Computed values

formula & symmetry & method & result \\
\hline
Ru7Al & P-6m2 & BLYP & calculated band gap 0.00 eV \\
ordered In$_{0.8}$Ga$_{0.2}$P & No. 82 & optB86b-vdW & mean electron effective mass 0.05 m_e \\
Cs$_3$TaO$_2$S$_2$ & No. 44 & PET-OMat-S (machine-learned potential) & volume 38.2 Å³/atom \\
Al$_4$PtNi & No. 10 & PET-OMat-S (machine-learned potential) & volume 14.5 Å³/atom \\